Relaxed structures from a DFT study of an O vacancy near the interface of amorphous La2O3 on amorphous HfO2

They can include metastable forms and reference structures, such as a clean host or a free molecule. Learned potentials proposed many of the starting structures, and made any amorphous part.

A periodic cell (Hf40La36O133, charge +1, net moment 1 μB), relaxed in r2SCAN:
209
Lattice="11 0 0 0 11 0 0 0 24.8596" pbc="T T T"
La 1.992 9.199 0.092
O 8.286 2.191 0.349
La 1.206 4.729 0.321
O 4.431 6.192 0.286
Hf 9.688 7.153 0.341
O 0.607 7.393 0.845
La 7.619 10.603 0.928
O 0.729 10.853 0.89
La 4.383 1.972 1.112
La 7.613 4.39 1.39
O 8.888 8.561 1.443
O 0.313 3.041 1.508
O 5.918 8.623 1.576
O 9.537 5.657 1.707
O 2.909 8.572 2.063
O 6.03 0.653 2.312
O 3.787 3.8 2.388
La 4.002 6.05 2.807
La 0.755 0.803 2.984
O 6.389 5.77 2.986
O 3.255 0.855 3.184
La 4.566 9.812 3.235
La 0.796 7.958 3.315
O 9.451 0.193 3.397
La 7.717 7.767 3.389
O 8.114 3.482 3.478
La 10.599 4.282 3.662
O 1.565 5.839 3.654
La 7.568 1.255 4.075
O 0.975 2.607 4.534
O 9.743 7.832 4.456
O 6.646 9.475 4.535
O 1.079 10.015 4.476
La 3.442 2.807 4.553
O 4.263 5.025 4.977
O 3.886 8.211 4.971
La 6.601 4.602 5.065
O 5.801 2.389 5.479
La 9.87 10.044 5.692
O 7.334 6.668 5.762
O 9.948 4.325 5.856
La 2.643 10.418 6.229
O 8.57 0.945 6.25
La 2.655 6.369 6.369
O 0.694 7.587 6.498
La 5.707 8.236 6.518
La 9.601 6.518 6.616
O 2.774 1.844 6.69
La 0.432 2.559 6.895
O 5.062 10.425 7.126
O 0.572 10.773 7.191
La 6.62 1.134 7.461
O 1.655 4.477 7.641
O 9.091 8.786 7.635
O 3.094 8.54 7.828
O 4.394 5.636 7.924
La 3.857 3.353 8.261
La 0.634 8.762 8.54
O 6.447 3.039 8.832
O 9.598 6.035 8.947
O 5.921 8.047 9.062
O 0.484 2.267 9.312
La 4.33 9.863 9.373
O 7.414 0.105 9.551
O 4.261 1.224 9.561
La 8.065 8.788 9.681
La 7.758 4.789 9.763
La 0.551 4.883 9.911
La 3.975 6.553 9.954
O 1.706 7.044 10.03
O 2.061 10.223 9.995
La 9.663 0.933 10.243
O 3.003 4.058 10.375
O 10.219 9.598 10.41
O 9.424 3.575 10.649
La 2.1 1.347 10.731
La 6.046 1.719 11.099
O 6.155 3.94 11.597
O 3.925 8.571 11.557
O 7.761 6.18 11.698
La 1.328 8.822 11.77
O 0.05 1.237 12.242
O 8.28 1.427 12.156
O 7.697 9.712 12.337
O 3.838 1.64 12.363
O 1.002 4.63 12.441
O 4.551 5.925 12.38
O 10.801 7.074 12.374
La 3.271 3.93 12.765
La 9.825 3.239 12.912
Hf 6.482 5.322 13.005
La 8.723 7.833 13.093
O 2.059 10.723 13.221
Hf 4.26 7.744 13.33
Hf 8.048 0.145 13.634
O 6.035 0.895 13.639
O 2.262 7.48 13.588
O 6.274 7.356 13.736
Hf 0.767 6.166 13.826
Hf 3.873 0.413 14.015
O 9.893 9.912 14.142
Hf 0.438 0.527 14.181
O 4.42 9.479 14.42
O 5.361 4.351 14.523
O 9.595 1.512 14.572
O 1.28 2.295 14.622
O 10.617 4.596 14.739
O 7.896 5.843 14.752
O 2.439 5.019 14.883
O 10.318 7.269 15.037
O 4.141 2.059 15.085
Hf 6.238 2.451 15.067
O 4.483 7.065 15.488
O 7.661 9.023 15.472
O 7.507 0.819 15.704
Hf 6.599 7.185 15.79
O 2.694 10.887 15.897
Hf 1.147 3.722 15.985
O 8.051 3.386 16.059
Hf 4.143 4.911 16.134
Hf 9.379 5.451 16.138
Hf 9.718 8.955 16.078
O 10.981 0.014 16.229
Hf 3.953 9.119 16.405
O 5.12 0.073 16.458
Hf 9.302 1.459 16.708
O 5.448 3.026 16.927
O 2.916 3.455 16.909
O 0.391 5.681 16.89
O 8.624 7.188 17.013
Hf 6.831 10.304 17.052
Hf 3.75 1.543 17.203
O 10.692 2.927 17.164
O 5.953 5.594 17.213
O 2.241 8.381 17.182
O 5.755 8.492 17.23
O 8.829 10.455 17.455
O 3.349 6.044 17.631
Hf 1.451 10.338 17.571
O 10.852 8.918 17.752
Hf 7.12 3.714 17.892
O 1.842 1.382 18.047
O 8.792 4.9 18.057
O 7.896 1.851 18.206
Hf 1.424 6.616 18.302
O 3.502 10.332 18.255
O 1.423 4.529 19.005
Hf 4.834 6.27 18.975
O 6.257 10.347 18.996
O 10.114 1.063 19.096
O 4.605 1.699 19.154
Hf 0.579 2.65 19.173
Hf 8.89 6.523 19.217
O 8.479 8.507 19.215
Hf 9.854 10.017 19.337
O 6.848 6.518 19.644
O 0.933 10.317 19.575
O 10.861 6.96 19.657
O 4.461 4.569 19.834
O 7.046 3.446 19.886
Hf 4.473 10.798 19.956
O 2.728 6.656 20.081
O 4.787 7.969 20.078
Hf 6.693 8.641 20.155
O 9.948 3.308 20.311
Hf 8.444 1.867 20.352
O 1.728 2.621 20.839
Hf 5.261 2.854 20.794
Hf 2.437 4.693 20.826
O 8.488 10.761 20.786
O 10.346 9.12 21.247
O 3.156 9.661 21.157
O 9.067 5.866 21.287
O 5.748 9.967 21.414
O 0.65 5.219 21.505
Hf 1.228 9.954 21.487
O 6.708 1.679 21.635
O 4.129 1.069 21.663
Hf 3.624 7.662 21.849
O 7.577 7.955 21.801
Hf 10.829 7.036 21.942
O 3.735 3.517 22.027
Hf 10.115 4.05 22.275
O 6.124 4.252 22.302
O 9.092 2.204 22.404
O 1.547 8.13 22.437
Hf 7.359 5.957 22.501
Hf 8.571 9.583 22.548
O 2.995 5.86 22.585
O 1.093 0.454 22.695
O 5.389 6.704 22.683
Hf 2.489 2.03 22.823
Hf 5.01 10.73 23.132
O 0.653 3.146 23.36
O 8.399 4.403 23.432
O 9.715 8.102 23.372
Hf 7.261 2.573 23.478
Hf 4.513 4.788 23.616
O 4.128 8.839 23.648
O 10.61 5.761 23.66
O 6.719 9.455 23.836
O 9.092 10.753 23.975
O 3.372 0.594 24.131
O 6.069 0.999 24.215
O 3.077 3.413 24.379
O 7.433 6.642 24.452
La 10.493 1.453 24.576
Hf 5.705 7.774 24.654
O 5.857 3.642 24.758

A periodic cell (Hf40La36O133, charge +2), relaxed in r2SCAN:
209
Lattice="11 0 0 0 11 0 0 0 24.8596" pbc="T T T"
La 1.97 9.197 0.085
O 8.272 2.189 0.334
La 1.189 4.723 0.313
O 4.417 6.187 0.267
Hf 9.667 7.152 0.34
O 0.588 7.382 0.834
La 7.595 10.614 0.928
O 0.706 10.848 0.895
La 4.364 1.97 1.11
La 7.591 4.38 1.393
O 8.881 8.572 1.437
O 0.288 3.046 1.5
O 5.9 8.632 1.555
O 9.5 5.668 1.717
O 2.888 8.569 2.053
O 6.019 0.675 2.319
O 3.77 3.801 2.377
La 3.973 6.057 2.781
La 0.732 0.808 2.986
O 6.362 5.783 2.965
O 3.237 0.859 3.191
La 4.545 9.815 3.219
La 0.765 7.968 3.301
O 9.425 0.227 3.433
La 7.705 7.771 3.372
O 8.077 3.485 3.488
O 1.536 5.85 3.638
La 10.579 4.291 3.657
La 7.531 1.26 4.109
O 0.966 2.621 4.523
La 3.42 2.818 4.545
O 9.724 7.847 4.462
O 6.634 9.489 4.513
O 1.047 10.022 4.479
La 6.563 4.634 5.049
O 4.229 5.047 4.953
O 3.871 8.24 4.966
O 5.776 2.442 5.563
O 7.322 6.687 5.744
La 9.84 10.053 5.7
O 9.957 4.335 5.863
La 2.619 10.424 6.218
O 8.518 0.944 6.298
La 2.655 6.393 6.349
O 0.677 7.58 6.503
La 5.711 8.273 6.492
La 9.58 6.527 6.61
O 2.755 1.843 6.678
La 0.429 2.568 6.88
O 5.075 10.459 7.123
O 0.545 10.766 7.203
La 6.586 1.181 7.508
O 1.688 4.477 7.649
O 9.077 8.787 7.651
O 3.078 8.561 7.807
O 4.401 5.645 7.898
La 3.85 3.366 8.232
La 0.612 8.752 8.53
O 9.637 6.057 8.962
O 5.901 8.072 9.024
O 6.429 3.083 9.052
O 0.529 2.256 9.273
La 4.318 9.874 9.35
O 4.282 1.228 9.54
O 7.387 0.133 9.576
La 8.021 8.788 9.691
La 7.848 4.828 9.832
La 0.603 4.886 9.887
La 4.009 6.561 9.924
O 1.741 7.052 10.028
O 2.047 10.226 9.994
La 9.707 0.908 10.192
O 3.096 4.057 10.394
O 10.2 9.591 10.442
O 9.556 3.606 10.599
La 2.125 1.362 10.689
La 6.095 1.728 11.091
O 7.576 6.373 11.606
O 3.949 8.56 11.551
La 1.339 8.806 11.743
O 8.319 1.359 12.112
O 6.961 3.765 12.056
O 0.055 1.305 12.195
O 7.614 9.684 12.313
O 3.836 1.633 12.351
O 1.024 4.63 12.429
O 4.629 5.864 12.372
O 10.795 7.054 12.355
La 9.706 3.27 12.848
La 3.225 3.884 12.822
La 8.726 7.86 13.045
Hf 6.498 5.382 13.072
O 2.026 10.71 13.215
Hf 4.285 7.745 13.313
Hf 8.033 0.105 13.593
O 6.016 0.903 13.647
O 2.288 7.459 13.563
Hf 0.779 6.153 13.793
O 6.283 7.413 13.788
Hf 3.807 0.403 13.995
Hf 0.382 0.57 14.098
O 9.86 9.937 14.072
O 4.418 9.481 14.431
O 9.6 1.574 14.534
O 5.43 4.23 14.515
O 1.303 2.279 14.596
O 10.593 4.603 14.693
O 7.907 5.807 14.687
O 2.442 5 14.87
O 10.319 7.294 15.029
O 4.014 2.071 15.069
Hf 6.115 2.214 15.269
O 7.669 9.041 15.449
O 4.464 7.028 15.47
O 7.601 0.703 15.626
Hf 6.612 7.224 15.809
Hf 1.113 3.709 15.944
O 2.766 10.841 15.92
O 7.898 3.247 15.993
Hf 9.707 9.009 16.046
Hf 4.157 4.876 16.126
Hf 9.432 5.563 16.096
O 10.975 10.98 16.17
Hf 3.858 9.005 16.377
O 5.317 0.5 16.478
Hf 9.287 1.454 16.671
O 2.842 3.467 16.924
O 0.391 5.664 16.86
O 5.328 3.131 16.996
O 8.583 7.227 16.974
O 10.675 2.906 17.142
O 2.168 8.316 17.144
O 5.71 8.57 17.142
Hf 6.826 10.339 17.055
Hf 3.677 1.583 17.233
O 5.964 5.627 17.203
O 8.809 10.448 17.461
O 3.364 6.022 17.621
Hf 1.428 10.319 17.555
O 10.816 8.94 17.733
Hf 7.11 3.73 17.857
O 8.777 4.913 17.966
O 1.788 1.336 18.05
O 7.866 1.835 18.154
O 3.542 10.272 18.181
Hf 1.423 6.552 18.321
O 1.396 4.521 19.007
Hf 4.825 6.233 18.989
O 6.246 10.326 18.99
O 10.089 1.046 19.116
O 4.537 1.672 19.164
Hf 0.537 2.641 19.173
Hf 8.877 6.492 19.22
O 8.472 8.469 19.215
Hf 9.84 9.993 19.338
O 6.839 6.489 19.647
O 10.845 6.942 19.628
O 0.928 10.284 19.555
O 7.013 3.413 19.841
O 4.429 4.538 19.839
Hf 4.45 10.758 19.936
O 2.725 6.63 20.072
O 4.783 7.952 20.054
Hf 6.688 8.625 20.165
Hf 8.416 1.845 20.341
O 9.906 3.316 20.279
O 1.693 2.609 20.829
Hf 5.236 2.826 20.786
Hf 2.419 4.67 20.838
O 8.452 10.731 20.776
O 3.132 9.625 21.114
O 10.334 9.107 21.238
O 9.051 5.858 21.27
O 5.717 9.947 21.403
O 0.628 5.213 21.494
Hf 1.214 9.935 21.477
O 6.687 1.661 21.623
O 4.1 1.037 21.655
Hf 3.614 7.647 21.842
O 7.568 7.942 21.806
Hf 10.812 7.028 21.949
O 3.715 3.487 22.026
Hf 10.098 4.036 22.261
O 6.106 4.235 22.284
O 9.073 2.191 22.372
O 1.535 8.114 22.427
Hf 7.34 5.942 22.493
O 2.979 5.842 22.573
Hf 8.554 9.577 22.555
O 1.08 0.431 22.69
O 5.373 6.691 22.666
Hf 2.471 2.007 22.824
Hf 4.995 10.725 23.125
O 0.635 3.134 23.347
O 8.384 4.389 23.412
O 9.71 8.107 23.373
Hf 7.244 2.564 23.469
Hf 4.497 4.772 23.609
O 10.584 5.754 23.649
O 4.111 8.831 23.63
O 6.706 9.454 23.823
O 9.069 10.759 23.972
O 3.356 0.581 24.131
O 6.051 0.994 24.21
O 3.058 3.402 24.374
O 7.418 6.635 24.439
La 10.478 1.448 24.574
Hf 5.692 7.77 24.641
O 5.843 3.635 24.746

A periodic cell (Hf40La36O133, charge +1, net moment 1 μB), relaxed in r2SCAN:
209
Lattice="11 0 0 0 11 0 0 0 24.8596" pbc="T T T"
La 1.951 9.248 0.045
O 4.423 6.198 0.295
Hf 9.617 7.158 0.296
O 8.249 2.218 0.351
La 1.129 4.812 0.436
O 0.525 7.487 0.794
La 7.611 10.603 0.915
O 0.684 10.873 0.877
La 4.431 1.965 1.109
La 7.521 4.409 1.396
O 8.834 8.556 1.429
O 0.279 2.992 1.536
O 9.519 5.61 1.614
O 5.888 8.623 1.564
O 2.864 8.608 2.028
O 6.035 0.61 2.323
O 4.287 3.732 2.522
La 4.016 6.035 2.773
O 1.533 5.638 2.946
La 0.765 0.773 2.977
O 6.403 5.845 2.999
O 3.25 0.853 3.172
La 0.808 7.888 3.218
La 4.549 9.796 3.208
O 9.434 0.194 3.404
La 7.727 7.786 3.392
O 8.074 3.494 3.485
La 10.542 4.2 3.597
La 7.549 1.249 4.086
O 9.792 7.753 4.41
O 1.075 9.944 4.432
O 1 2.592 4.515
La 3.464 2.781 4.564
O 6.668 9.491 4.558
O 3.91 8.187 4.94
La 6.522 4.617 5.034
O 4.145 5.068 5.003
O 5.796 2.409 5.541
La 9.879 10.012 5.653
O 10.031 4.303 5.842
O 7.337 6.644 5.758
O 8.585 0.916 6.242
La 2.648 10.385 6.195
La 2.737 6.377 6.523
O 0.721 7.496 6.499
La 5.745 8.261 6.494
La 9.611 6.471 6.602
O 2.786 1.799 6.685
La 0.457 2.546 6.88
O 5.068 10.42 7.123
O 0.583 10.721 7.148
La 6.648 1.11 7.474
O 9.111 8.757 7.612
O 1.708 4.437 7.669
O 3.107 8.526 7.796
O 4.462 5.572 7.999
La 3.87 3.297 8.283
La 0.626 8.744 8.522
O 6.484 2.981 8.883
O 9.61 6.004 8.938
O 5.931 8.039 9.054
O 0.481 2.229 9.304
La 4.335 9.836 9.366
O 7.422 0.066 9.55
O 4.263 1.193 9.571
La 8.076 8.762 9.669
La 7.764 4.772 9.768
La 0.565 4.858 9.916
La 4.013 6.507 10.019
O 1.74 7.012 10.002
O 2.064 10.193 9.977
La 9.656 0.923 10.25
O 3.004 4.009 10.401
O 10.229 9.582 10.391
La 2.096 1.316 10.736
O 9.438 3.569 10.657
La 6.046 1.708 11.105
O 6.149 3.939 11.6
O 3.929 8.543 11.558
O 7.74 6.187 11.688
La 1.333 8.804 11.757
O 0.046 1.224 12.244
O 8.274 1.425 12.161
O 7.704 9.712 12.335
O 3.833 1.621 12.362
O 1 4.628 12.445
O 4.534 5.907 12.407
O 10.799 7.07 12.365
La 3.256 3.898 12.793
La 9.831 3.228 12.919
Hf 6.477 5.316 13.01
La 8.717 7.83 13.088
O 2.055 10.715 13.209
Hf 4.25 7.736 13.346
Hf 8.045 0.142 13.64
O 6.029 0.889 13.643
O 2.249 7.485 13.595
O 6.265 7.354 13.737
Hf 0.758 6.166 13.828
Hf 3.868 0.407 14.019
O 9.891 9.908 14.144
Hf 0.44 0.519 14.187
O 4.411 9.473 14.422
O 5.354 4.353 14.528
O 9.589 1.504 14.573
O 1.267 2.301 14.615
O 10.606 4.597 14.738
O 7.886 5.843 14.747
O 2.426 5.024 14.887
O 10.304 7.269 15.031
O 4.125 2.069 15.072
Hf 6.226 2.452 15.065
O 4.472 7.065 15.492
O 7.647 9.033 15.463
O 7.496 0.83 15.704
Hf 6.593 7.19 15.791
O 2.671 10.889 15.881
Hf 1.135 3.725 15.988
O 8.041 3.396 16.056
Hf 4.133 4.916 16.136
Hf 9.364 5.444 16.137
Hf 9.702 8.953 16.073
O 10.968 0.024 16.232
O 5.101 0.081 16.438
Hf 3.938 9.122 16.406
Hf 9.29 1.465 16.711
O 5.434 3.028 16.923
O 2.906 3.462 16.908
O 0.375 5.684 16.884
O 8.601 7.189 17
Hf 6.814 10.317 17.046
Hf 3.734 1.551 17.199
O 10.672 2.941 17.161
O 5.937 5.597 17.218
O 2.228 8.387 17.183
O 5.744 8.503 17.225
O 8.813 10.46 17.445
O 3.333 6.048 17.63
Hf 1.435 10.346 17.565
O 10.836 8.923 17.746
Hf 7.103 3.719 17.891
O 1.823 1.394 18.035
O 8.773 4.907 18.059
O 7.875 1.857 18.201
O 3.486 10.35 18.241
Hf 1.405 6.621 18.299
O 1.404 4.535 19.002
Hf 4.809 6.269 18.98
O 6.232 10.364 18.985
O 10.091 1.077 19.079
O 4.582 1.714 19.147
Hf 0.561 2.659 19.175
Hf 8.87 6.533 19.215
O 8.454 8.516 19.2
Hf 9.831 10.03 19.325
O 6.823 6.521 19.649
O 10.839 6.972 19.646
O 0.91 10.341 19.563
O 4.424 4.571 19.844
O 7.017 3.45 19.882
Hf 4.45 10.816 19.951
O 2.705 6.664 20.074
O 4.76 7.98 20.061
Hf 6.665 8.652 20.137
Hf 8.422 1.882 20.347
O 9.929 3.318 20.308
O 1.703 2.632 20.844
Hf 5.23 2.864 20.804
Hf 2.41 4.701 20.831
O 8.463 10.779 20.767
O 3.13 9.677 21.14
O 10.324 9.141 21.232
O 9.043 5.886 21.271
O 5.724 9.979 21.402
O 0.622 5.235 21.491
Hf 1.203 9.977 21.475
O 6.686 1.688 21.635
O 4.107 1.085 21.657
Hf 3.598 7.679 21.835
O 7.544 7.974 21.783
Hf 10.805 7.053 21.931
O 3.697 3.521 22.054
Hf 10.104 4.064 22.277
O 6.083 4.274 22.275
O 9.075 2.217 22.399
O 1.521 8.152 22.423
Hf 7.322 5.966 22.468
Hf 8.537 9.605 22.528
O 2.971 5.88 22.571
O 1.076 0.46 22.704
O 5.357 6.728 22.676
Hf 2.444 2.062 22.859
Hf 4.985 10.753 23.118
O 9.67 8.117 23.341
O 0.632 3.158 23.365
O 8.368 4.422 23.402
Hf 7.246 2.59 23.467
Hf 4.468 4.8 23.618
O 10.586 5.786 23.645
O 4.103 8.862 23.634
O 6.698 9.469 23.823
O 9.069 10.771 23.956
O 3.35 0.616 24.124
O 6.053 1.005 24.215
O 3.047 3.464 24.447
O 7.402 6.654 24.427
La 10.458 1.484 24.581
Hf 5.681 7.795 24.631
O 5.842 3.65 24.712

A periodic cell (Hf40La36O133, charge -1, net moment 1 μB), relaxed in r2SCAN:
209
Lattice="11 0 0 0 11 0 0 0 24.8596" pbc="T T T"
La 1.964 9.183 0.088
La 1.231 4.737 0.295
O 4.433 6.167 0.307
O 8.275 2.185 0.365
Hf 9.671 7.131 0.355
O 0.588 7.372 0.884
La 7.614 10.562 0.911
O 0.71 10.853 0.862
La 4.384 1.95 1.099
O 8.857 8.539 1.444
O 0.331 3.056 1.494
La 7.572 4.361 1.479
O 5.905 8.563 1.597
O 9.486 5.646 1.732
O 2.897 8.591 2.053
O 6.022 0.598 2.264
O 3.835 3.799 2.391
La 4.08 6.021 2.878
La 0.784 0.794 2.964
O 3.267 0.851 3.108
O 6.41 5.722 3.071
La 4.573 9.792 3.233
O 9.518 0.155 3.405
La 7.719 7.714 3.424
La 0.851 7.954 3.362
O 8.168 3.454 3.542
La 10.608 4.282 3.66
O 1.615 5.836 3.719
La 7.583 1.211 4.021
O 0.987 2.594 4.513
La 3.484 2.782 4.531
O 9.767 7.842 4.458
O 6.636 9.436 4.517
O 1.16 10.03 4.478
O 3.93 8.125 4.936
O 4.319 4.932 5.076
O 5.78 2.238 5.274
La 6.652 4.481 5.325
La 9.921 10.077 5.69
O 7.354 6.657 5.817
O 10.002 4.376 5.861
O 8.531 0.927 6.199
La 2.696 10.474 6.256
La 2.656 6.388 6.358
O 0.72 7.659 6.47
La 9.636 6.575 6.623
La 5.707 8.211 6.551
O 2.84 1.909 6.729
La 0.478 2.622 6.874
O 5.12 10.427 7.137
O 0.627 10.836 7.19
La 6.603 1.214 7.433
O 1.683 4.53 7.619
O 9.136 8.835 7.601
O 3.125 8.661 7.804
O 6.563 3.552 7.885
O 4.347 5.805 7.92
La 3.929 3.486 8.235
La 0.706 8.797 8.542
O 9.624 6.147 8.979
O 5.975 8.063 9.127
O 0.45 2.346 9.231
La 4.426 9.907 9.409
O 7.449 0.195 9.485
O 4.469 1.361 9.482
La 7.749 4.84 9.562
La 8.13 8.926 9.659
La 0.564 4.906 9.925
La 4.003 6.52 10.046
O 1.732 7.035 10.003
O 2.168 10.246 9.985
La 9.67 1.027 10.198
O 10.298 9.661 10.346
O 2.862 3.928 10.355
La 2.121 1.429 10.544
O 9.249 3.44 10.477
O 5.921 4.205 10.955
La 5.981 1.825 11.34
O 3.941 8.498 11.57
La 1.319 8.851 11.777
O 8.031 5.598 12.004
O 8.263 1.325 12.117
O 0.088 1.336 12.157
O 3.724 1.466 12.307
O 7.689 9.559 12.29
O 0.899 4.661 12.404
O 4.292 5.782 12.424
O 10.769 7.131 12.357
La 9.491 3.385 12.84
Hf 6.279 5.022 12.805
La 3.081 3.763 12.882
La 8.626 7.628 13.123
Hf 4.208 7.631 13.349
O 1.97 10.622 13.313
Hf 8.015 0.036 13.58
O 5.984 0.748 13.573
O 6.21 7.136 13.643
O 2.198 7.494 13.598
Hf 0.724 6.17 13.799
Hf 3.822 0.329 14.006
Hf 0.356 0.609 14.064
O 9.816 9.921 14.128
O 4.39 9.403 14.423
O 9.547 1.576 14.483
O 1.339 2.284 14.584
O 5.389 4.507 14.657
O 10.581 4.574 14.727
Hf 6.199 2.5 14.865
O 2.383 5.008 14.89
O 7.929 5.889 14.93
O 4.125 2.042 14.996
O 10.322 7.264 15.02
O 4.413 7.046 15.492
O 7.636 8.895 15.476
O 7.483 0.741 15.617
Hf 6.496 7.073 15.735
O 2.724 10.887 15.925
O 8.046 3.321 16.016
Hf 1.101 3.695 15.952
Hf 9.712 8.941 16.056
O 10.97 0.069 16.173
Hf 4.106 4.875 16.168
Hf 9.414 5.46 16.187
Hf 3.938 9.086 16.418
O 5.115 0.033 16.459
Hf 9.248 1.453 16.591
O 5.389 3.029 16.878
O 2.863 3.412 16.889
O 0.431 5.664 16.894
Hf 6.826 10.246 17.006
O 8.818 7.212 17.128
Hf 3.761 1.531 17.164
O 10.665 2.901 17.162
O 2.211 8.373 17.184
O 5.735 8.435 17.222
O 5.931 5.587 17.253
O 8.816 10.46 17.428
Hf 1.434 10.367 17.536
O 3.349 6.048 17.669
O 10.844 8.981 17.73
Hf 7.094 3.642 17.812
O 1.842 1.372 18.065
O 8.729 4.882 18.055
O 7.924 1.822 18.181
Hf 1.432 6.617 18.308
O 3.486 10.302 18.269
O 1.418 4.527 19.025
Hf 4.857 6.265 18.987
O 6.243 10.319 18.968
O 4.603 1.688 19.138
O 10.13 1.054 19.208
Hf 0.566 2.643 19.165
Hf 8.89 6.533 19.185
O 8.477 8.52 19.25
Hf 9.855 10.021 19.329
O 0.945 10.284 19.565
O 6.858 6.531 19.677
O 10.859 6.975 19.659
O 7.013 3.416 19.833
O 4.445 4.575 19.855
Hf 4.47 10.79 19.936
O 2.708 6.661 20.116
O 4.785 7.964 20.093
Hf 6.692 8.65 20.166
Hf 8.439 1.872 20.337
O 9.928 3.337 20.304
O 1.716 2.621 20.842
Hf 5.258 2.847 20.779
Hf 2.428 4.688 20.834
O 8.456 10.753 20.788
O 3.166 9.662 21.184
O 9.072 5.878 21.308
O 10.339 9.132 21.256
O 5.749 9.981 21.412
O 0.644 5.229 21.517
Hf 1.229 9.956 21.476
O 6.711 1.696 21.635
O 4.122 1.069 21.655
O 7.564 7.964 21.83
Hf 10.815 7.04 21.942
Hf 3.607 7.649 21.852
O 3.732 3.513 22.03
Hf 10.106 4.054 22.267
O 6.124 4.249 22.296
O 9.097 2.204 22.404
O 1.537 8.132 22.439
Hf 7.356 5.956 22.497
Hf 8.578 9.585 22.537
O 2.977 5.851 22.622
O 1.082 0.459 22.68
O 5.374 6.69 22.689
Hf 2.485 2.023 22.813
Hf 4.992 10.715 23.126
O 0.655 3.15 23.355
O 8.397 4.402 23.423
O 9.722 8.108 23.391
Hf 7.26 2.576 23.482
Hf 4.517 4.778 23.615
O 10.609 5.761 23.675
O 4.113 8.823 23.662
O 6.693 9.447 23.85
O 9.077 10.764 23.966
O 3.356 0.58 24.123
O 6.055 0.997 24.194
O 3.083 3.396 24.38
O 7.424 6.635 24.449
La 10.481 1.467 24.57
Hf 5.69 7.753 24.661
O 5.863 3.639 24.76
